Computed values

We ran r²SCAN on W in dilute solid solution in WRu15Si16 [#225] and found that its dopant solution energy is 0.82 eV, its dissolution energy per dopant atom at saturation is 0.82 eV and its volume change per dopant atom is 2.4 Å3.

We ran r²SCAN on Po in dilute solid solution in Pd11Ag24Po [#8] (remark: with the Po on Ag) and found that its dopant solution energy is 0.39 eV, its dissolution energy per dopant atom at saturation is 0.87 eV, its volume change per dopant atom is 12.0 Å3 and its binding energy E_bind between a dopant atom and a vacancy is 0.35 eV.